Computed values

Cs2Rb2OAt2 (I4/mmm) by DFT (LDA) -> calculated band gap Eg 0.79 eV
Pt3Nb (P6_3/mmc, hexagonal) by DFT (LDA) -> density of states N(E) averaged over approximately EF ± 0.2 eV 0.633 states/eV per atom